| Formula | Space group | System | observed | Theory | Result |
|---|---|---|---|---|---|
| trigonal F₆SnSr | P312 | Ta substituting for Sn (Ta(Sn)), 1 out of 6 | - | hybrid DFT (HSE06) | lattice parameter a 5.587 Å; c-axis length 5.262 Å; ⟨d⟩ from the doped site to its 6 NNs 1.984 Å; volume change per atom 0.481 % |
| monoclinic SSe₇Sn₃Ti | Pm | As substituting for Se (As(Se)) (site 3 of 7), 1 out of 14 | - | r2SCAN+D3(BJ) | lattice parameter a 6.521 Å; unit cell dimension b 3.728 Å; c-axis length 12.24 Å; ⟨d⟩ from the doped site to its 3 NNs 2.714 Å; volume change per atom -0.692 % |
| rhombohedral ClSi₃₁ | R3m | - | - | DFT-PBEsol | lattice parameter a 15.41 Å; c-axis length 9.484 Å |
| tetragonal Cu₃In | I4/mmm | Au substituting for Cu (Au(Cu)) (site 2 of 2), 1 out of 24 | - | DFT (r2SCAN) | lattice parameter a 3.850 Å; c-axis length 7.574 Å; ⟨d⟩ from the doped site to its 12 NNs 2.765 Å; volume change per atom 1.557 % |
| cubic Co₂Nb | Fd3̄m | - | a = 6.74 Å (Cu2Mg type (C15)) | DFT-PBEsol | lattice parameter a 6.646 Å |
| Gd4RhIn | F-43m | Ga substituting for In, 1 in 4 | - | DFT-PBEsol | lattice parameter a 13.50 Å; ⟨d⟩ from the doped site to its 12 NNs 3.269 Å; volume change per atom -1.236 % |
| tetragonal Co₅FeNi₂ | I4/mmm | - | - | DFT (r2SCAN) | lattice parameter a 3.483 Å; c-axis length 14.31 Å; density 8.948 g cm⁻³; mean nearest-neighbor separation 2.463 Å; closest atom–atom distance 2.463 Å |
| CaCo5Zn7 | C2 | - | - | DFT (r2SCAN) | lattice parameter a 9.841 Å; unit cell dimension b 8.630 Å; c-axis length 4.883 Å |
| tetragonal Mo₂Si | I4/mcm | - | - | DFT (r2SCAN) | lattice parameter a 5.932 Å; c-axis length 4.919 Å |
| triclinic In₂S₅Sn | P1 | - | - | hybrid DFT (HSE06) | lattice parameter a 6.390 Å; unit cell dimension b 6.548 Å; c-axis length 6.865 Å |
| Nb2W2Se5Te3 | P1 | - | - | r2SCAN+D3(BJ) | lattice parameter a 3.462 Å; unit cell dimension b 6.004 Å; c-axis length 13.77 Å |
| monoclinic S₅SeTe₂Zr₄ | Pm | N substituting for S (N(S)) (site 5 of 5), 1 out of 15 | - | r2SCAN+D3(BJ) | lattice parameter a 9.111 Å; unit cell dimension b 3.716 Å; c-axis length 9.061 Å; ⟨d⟩ from the doped site to its 3 NNs 2.064 Å; volume change per atom -0.814 % |